Ag-doped Σ11 (113)[1-10] symmetric tilt grain boundary in fcc Ir (one impurity atom per 0.86 nm²) was studied in r2SCAN (remark: only its sign was checked against measurements), where its Rice-Wang change in the work of separation per solute atom (negative if embrittling) (solute at its most stable site on either fracture surface) equals -1.63 eV and its change in the work of separation per area (solute at its most stable site on either fracture surface) equals -0.30 J/m².

Within r2SCAN, Cl at the coincidence interface between Cu(111) and bcc Ta(110) (A = 0.78 nm² per solute, coincidence lattice of 14:10 surface meshes, azimuthal rotation 10.2°, Ta strained by 3.1% and -2.7%) (remark: this method missed its lab check; an idealized interface, with no sites tried inside the Ta; the conductor would break within itself first) is found to have a Rice-Wang change in the work of separation per solute atom (negative if embrittling) (solute on the Cu fracture surface) of -2.77 eV and a change in the work of separation per area (solute on the Cu fracture surface) of -0.57 J/m².

Mo solute at the Σ7(21-30)[0001] STGB in hcp Ru (one impurity atom per 0.61 nm²) was studied in r2SCAN (remark: only its sign was checked against measurements; the host has moments that may be an artifact), where its Rice-Wang change in the work of separation per solute atom (negative if embrittling) (solute at its most stable site on either fracture surface) equals 0.10 eV and its change in the work of separation per area (solute at its most stable site on either fracture surface) equals 0.03 J/m².

Within RPBE, interstitial carbon at the (011) twin boundary in NiSi (MnP structure type) (one impurity atom per 0.66 nm²) (remark: not checked against measurements) is found to have a Rice-Wang change in the work of separation per solute atom (negative if embrittling) (solute at its most stable site on either fracture surface) of -1.08 eV.

Within r2SCAN, O at the Mo/TiN coincidence phase boundary, (110) plane of Mo against the Ti-terminated (111) plane of TiN (interfacial solute density of one atom per 0.98 nm², 14:13 surface cells in coincidence at 0.8°, TiN side strained by 0.2% and -2.7%) (remark: this method missed its lab check; an idealized interface, with no sites tried inside the TiN) is found to have a Rice-Wang change in the work of separation per solute atom (negative if embrittling) (solute on the Mo fracture surface) of -0.83 eV and a change in the work of separation per area (solute on the Mo fracture surface) of -0.14 J/m².

a Si_Al substitutional defect at the Σ5 (310)[001] symmetric tilt GB in CuAl2 (θ) (one impurity atom per 0.91 nm²) was studied in PBEsol (remark: not checked against measurements), where its Rice-Wang change in the work of separation per solute atom (negative if embrittling) (solute at its most stable site on either fracture surface) equals -0.08 eV.

Within r2SCAN, interstitial N at the Σ3 (112)[1-10] symmetric tilt grain boundary in L12 Al3Sc (one solute atom per 1.64 nm²) (remark: not checked against measurements; the host has moments that may be an artifact; the cut leaves faces that lie above the crystal's plain ones) is found to have a Rice-Wang change in the work of separation per solute atom (negative if embrittling) (solute at its most stable site on either fracture surface) of -0.41 eV, a change in the work of separation per area (solute at its most stable site on either fracture surface) of -0.04 J/m² and a free-surface segregation energy from an interstitial site in bulk Al3Sc (negative if bound) (solute at its most stable site on either fracture surface) of -1.39 eV.

Within PBEsol, O at the Σ3 (112)[1-10] symmetric tilt grain boundary in bcc Mo (one solute atom per 0.73 nm²) (remark: only its sign in r2SCAN was checked against measurements) is found to have a Rice-Wang change in the work of separation per solute atom (negative if embrittling) (solute left where the cleavage finds it) of -2.47 eV.

C impurity at the Σ5 (210)[001] symmetric tilt grain boundary in face-centered cubic Cu (one impurity atom per 0.86 nm²) was studied in r2SCAN (remark: only its sign was checked against measurements), where its Rice-Wang change in the work of separation per solute atom (negative if embrittling) (solute at its most stable site on either fracture surface) equals 0.11 eV and its change in the work of separation per area (solute at its most stable site on either fracture surface) equals 0.02 J/m².

Within r2SCAN, interstitial N at the coincidence interface of Si-terminated CoSi2(111) with β-Si3N4(0001) (one solute atom per 0.49 nm², matched at 4:1 surface cells, rotated by 0°, Si3N4 strained by -1.2% and -1.2%) (remark: this method missed its lab check; an idealized interface, with no sites tried inside the Si3N4; may not be fully relaxed; the fracture surfaces are metastable; includes a transfer of charge that parted faces wouldn't have) is found to have a Rice-Wang change in the work of separation per solute atom (negative if embrittling) (solute on the Si3N4 fracture surface) of 1.08 eV and a change in the work of separation per area (solute on the Si3N4 fracture surface) of 0.35 J/m².

Al at the Cu/TiN coincidence phase boundary with (111) planes facing each other and Ti-terminated TiN (interfacial solute density of one atom per 0.66 nm², 4:3 surface cells in coincidence at 30°, TiN side strained by -2.4% and -2.4%) was studied in PBEsol (remark: the same calculation in r2SCAN missed its lab check; an idealized interface, with no sites tried inside the TiN; the conductor would break within itself first), where its Rice-Wang change in the work of separation per solute atom (negative if embrittling) (solute on the TiN fracture surface) equals 0.93 eV.

Within r2SCAN, Al-substituting Cl at the [001] symmetric tilt Σ5 (210) grain boundary in CsCl-type NiAl (one impurity atom per 0.73 nm²) (remark: not checked against measurements; a lower, rearranged form isn't counted; the host has moments that may be an artifact) is found to have a Rice-Wang change in the work of separation per solute atom (negative if embrittling) (solute left where the cleavage finds it) of -3.18 eV, a change in the work of separation per area (solute left where the cleavage finds it) of -0.69 J/m² and a free-surface segregation energy from a substitutional site in bulk NiAl (negative if bound) (solute left where the cleavage finds it) of -5.28 eV.

Within PBEsol, tantalum at the (0001)/(0001) ruthenium–titanium coincidence interface (A = 1.01 nm² per solute, coincidence lattice of 16:13 surface meshes, azimuthal rotation 13.9°, Ti strained by 2.2% and 2.2%) (remark: the same calculation in r2SCAN missed its lab check; an idealized interface, with no sites tried inside the Ti; the conductor would break within itself first) is found to have a Rice-Wang change in the work of separation per solute atom (negative if embrittling) (solute on the Ti fracture surface) of 3.04 eV.

Within PBEsol, substitutional Cl on the Al site at the Σ3 (111)[1-10] symmetric tilt grain boundary of CsCl-type RhAl (one impurity atom per 0.61 nm²) (remark: not checked against measurements; the fracture surfaces are metastable) is found to have a Rice-Wang change in the work of separation per solute atom (negative if embrittling) (solute at its most stable site on either fracture surface) of -3.20 eV.

interstitial O at the coincidence interface of Si-terminated CoSi2(111) with bcc Ta(110) (A = 1.22 nm² per solute, coincidence lattice of 5:8 surface meshes, azimuthal rotation 24.7°, Ta strained by 0.5% and -1.5%) was studied in PBEsol (remark: the same calculation in r2SCAN missed its lab check; an idealized interface, with no sites tried inside the Ta; the conductor would break within itself first), where its Rice-Wang change in the work of separation per solute atom (negative if embrittling) (solute on the Ta fracture surface) equals -1.33 eV.

B sitting interstitially at the (211) twin boundary in MoSi2 (C11b structure) (one impurity atom per 0.85 nm²) was studied in RPBE (remark: not checked against measurements), where its Rice-Wang change in the work of separation per solute atom (negative if embrittling) (solute left where the cleavage finds it) equals -0.23 eV.

Within PBEsol, Cl at the Rh/TiN coincidence phase boundary with (111) planes facing each other and Ti-terminated TiN (interfacial solute density of one atom per 1.00 nm², 16:13 surface cells in coincidence at 13.9°, TiN side strained by -0.4% and -0.4%) (remark: the same calculation in r2SCAN missed its lab check; an idealized interface, with no sites tried inside the TiN; the conductor would break within itself first) is found to have a Rice-Wang change in the work of separation per solute atom (negative if embrittling) (solute on the Rh fracture surface) of -4.02 eV.

Within r2SCAN, fluorine at the coincidence-lattice interface of rhodium (111) with the (0001) face of β-phase Si3N4 (interfacial solute density of one atom per 1.56 nm², 25:3 surface cells in coincidence at 30°, Si3N4 side strained by 2% and 2%) (remark: this method missed its lab check; an idealized interface, with no sites tried inside the Si3N4; the host has moments that may be an artifact; may not be fully relaxed; includes a transfer of charge that parted faces wouldn't have) is found to have a Rice-Wang change in the work of separation per solute atom (negative if embrittling) (solute on the Si3N4 fracture surface) of -2.27 eV and a change in the work of separation per area (solute on the Si3N4 fracture surface) of -0.23 J/m².

Within RPBE, F at the coincidence interface of Mo(110) with Si-terminated 3C-SiC(111) (one solute atom per 0.84 nm², matched at 6:5 surface cells, rotated by 19.5°, SiC strained by 2.3% and 0.2%) (remark: the same calculation in r2SCAN missed its lab check; an idealized interface, with no sites tried inside the SiC) is found to have a Rice-Wang change in the work of separation per solute atom (negative if embrittling) (solute on the Mo fracture surface) of -3.40 eV.

Within r2SCAN, Si-site Zn at the (011) twin boundary in the C54 phase of TiSi2 (one solute per 1.13 nm² of boundary, lattice parameters ordered a < b < c) (remark: not checked against measurements; the fracture surfaces are metastable) is found to have a Rice-Wang change in the work of separation per solute atom (negative if embrittling) (solute at its most stable site on either fracture surface) of -0.69 eV, a change in the work of separation per area (solute at its most stable site on either fracture surface) of -0.10 J/m² and a free-surface segregation energy from a substitutional site in bulk TiSi2 (negative if bound) (solute at its most stable site on either fracture surface) of -0.88 eV.

Within r2SCAN, W substituting for Ir at the Σ3 (112)[1-10] symmetric tilt grain boundary in CsCl-type IrAl (one solute atom per 0.88 nm²) (remark: not checked against measurements) is found to have a Rice-Wang change in the work of separation per solute atom (negative if embrittling) (solute left where the cleavage finds it) of 0.82 eV, a change in the work of separation per area (solute left where the cleavage finds it) of 0.15 J/m² and a free-surface segregation energy from a substitutional site in bulk IrAl (negative if bound) (solute left where the cleavage finds it) of 0.57 eV.

Within r2SCAN, B at the Ir/TiN coincidence phase boundary with (111) planes facing each other and N-terminated TiN (interfacial solute density of one atom per 1.02 nm², 16:13 surface cells in coincidence at 13.9°, TiN side strained by 0.8% and 0.8%) (remark: this method missed its lab check; an idealized interface, with no sites tried inside the TiN) is found to have a Rice-Wang change in the work of separation per solute atom (negative if embrittling) (solute on the Ir fracture surface) of -0.32 eV and a change in the work of separation per area (solute on the Ir fracture surface) of -0.05 J/m².

interstitial N at the coincidence interface of B20 CoSi(001) with bcc Ta(110) (A = 1.15 nm² per solute, coincidence lattice of 6:15 surface meshes, azimuthal rotation 1°, Ta strained by 2.7% and -3.2%) was studied in RPBE (remark: the same calculation in r2SCAN missed its lab check; an idealized interface, with no sites tried inside the Ta; the interface was relaxed in a higher electronic state; the host has moments that may be an artifact; the conductor would break within itself first), where its Rice-Wang change in the work of separation per solute atom (negative if embrittling) (solute on the CoSi fracture surface) equals 2.10 eV.

CoSi2 (fluorite, C1), Σ11 (113)[1-10] symmetric tilt GB, Mn on Co site (one impurity atom per 0.94 nm²) was studied in PBEsol (remark: not checked against measurements; the fracture surfaces are metastable), where its Rice-Wang change in the work of separation per solute atom (negative if embrittling) (solute left where the cleavage finds it) equals 0.11 eV.

Within RPBE+D4, Mg at the Cu(111)/bilayer graphene coincidence interface (1 solute atom/0.66 nm², supercell matching 12:13 surface cells, rotation θ = 16.1°, ε(graphene) = -1.5%, -1.5%) (remark: the same calculation in r2SCAN missed its lab check; an idealized interface, with no sites tried inside the graphene) is found to have a Rice-Wang change in the work of separation per solute atom (negative if embrittling) (solute on the graphene fracture surface) of 1.52 eV.

silicon at the coincidence-lattice interface of molybdenum (110) with the (0001) face of β-phase Si3N4 (interfacial solute density of one atom per 1.05 nm², 15:2 surface cells in coincidence at 19.5°, Si3N4 side strained by 3.6% and 1.5%) was studied in r2SCAN (remark: this method missed its lab check; an idealized interface, with no sites tried inside the Si3N4; the fracture surfaces are metastable), where its Rice-Wang change in the work of separation per solute atom (negative if embrittling) (solute on the Mo fracture surface) equals -0.54 eV and its change in the work of separation per area (solute on the Mo fracture surface) equals -0.08 J/m².

Within PBEsol, Ti at the Ru/TiN coincidence phase boundary, (0001) plane of Ru against the N-terminated (111) plane of TiN (interfacial solute density of one atom per 1.01 nm², 16:13 surface cells in coincidence at 13.9°, TiN side strained by 0.3% and 0.3%) (remark: the same calculation in r2SCAN missed its lab check; an idealized interface, with no sites tried inside the TiN) is found to have a Rice-Wang change in the work of separation per solute atom (negative if embrittling) (solute on the TiN fracture surface) of -1.12 eV.

S substituting for Mo at the coincidence interface of tetragonal MoSi2(110) with N-terminated wurtzite AlN(000-1) (one solute atom per 0.71 nm², matched at 4:9 surface cells, rotated by 0.1°, AlN strained by -2.8% and -3.1%) was studied in r2SCAN (remark: this method missed its lab check; an idealized interface, with no sites tried inside the AlN; the conductor would break within itself first; the fracture surfaces are metastable), where its Rice-Wang change in the work of separation per solute atom (negative if embrittling) (solute on the MoSi2 fracture surface) equals -4.04 eV and its change in the work of separation per area (solute on the MoSi2 fracture surface) equals -0.91 J/m².

Mn segregated to the coincidence interface between Ru(0001) and Ta-terminated TaN(0001) in the WC structure (interfacial solute density of one atom per 1.01 nm², 16:13 surface cells in coincidence at 13.9°, TaN side strained by 2.2% and 2.2%) was studied in PBEsol (remark: the same calculation in r2SCAN missed its lab check; an idealized interface, with no sites tried inside the TaN; the conductor would break within itself first), where its Rice-Wang change in the work of separation per solute atom (negative if embrittling) (solute on the TaN fracture surface) equals 0.65 eV.

interstitial N at the coincidence interface of RuAl(110) with N-terminated TiN(111) (interfacial solute density of one atom per 1.64 nm², 13:21 surface cells in coincidence at 11.3°, TiN side strained by 1.7% and -1.2%) was studied in PBEsol (remark: the same calculation in r2SCAN missed its lab check; an idealized interface, with no sites tried inside the TiN), where its Rice-Wang change in the work of separation per solute atom (negative if embrittling) (solute on the RuAl fracture surface) equals -1.21 eV.

Sn at the coherent Cu(111)/bilayer h-BN interface (interfacial solute density of one atom per 0.66 nm², 1:1 surface cells in coincidence at 0°, BN side strained by 0.7% and 0.7%) was studied in rev-vdW-DF2 (remark: the same calculation in r2SCAN missed its lab check; an idealized interface, with no sites tried inside the BN), where its Rice-Wang change in the work of separation per solute atom (negative if embrittling) (solute on the Cu fracture surface) equals -0.33 eV.

Within PBEsol, B_i at the CoSi2(111)/Ru(0001) CSL interface (Si-terminated CoSi2) (A = 0.86 nm² per solute, coincidence lattice of 7:13 surface meshes, azimuthal rotation 5.2°, Ru strained by 2% and 2%) (remark: the same calculation in r2SCAN missed its lab check; an idealized interface, with no sites tried inside the Ru; the conductor would break within itself first) is found to have a Rice-Wang change in the work of separation per solute atom (negative if embrittling) (solute on the Ru fracture surface) of -0.02 eV.